compound, symmetry, functional, largest spin moment on one atom [μB]
Mn3PO7, R3m, r2SCAN, 3.840